CdKSb (space group No. 129) / DFT-PBE / volume: 33.0 Å3/atom
RhThLu (space group No. 62) / DFT (r2SCAN) / energy above the convex hull of competing phases: 40 meV atom⁻¹ / density of states at the Fermi level: 0.53 per eV per atom